Calculated properties

When the strontium yttrium selenide SrY<sub>2</sub>Se<sub>4</sub> (space group P2/m, monoclinic) is calculated with PET-OMAD-S (machine-learned potential), the formation energy is -1.96 eV per atom.
When P<sub>4</sub>Se<sub>3</sub> (space group R-3m, rhombohedral) is calculated with rev-vdW-DF2 (remark: doubtful: it relaxed to a cell whose proportions differ from the given one's by over 8%), the formation energy is 0.08 eV per atom.
We ran r2SCAN+SOC on Ga<sub>8</sub>Pb intermetallic (space group I4/mmm, tetragonal) (remark: doubtful: it includes the strain energy of another functional's geometry) and found that its formation energy is 0.18 eV per atom.
When the potassium aluminum selenide KAlSe<sub>2</sub> (space group I4/mcm, tetragonal) is calculated with r²SCAN, the formation energy is -1.32 eV per atom.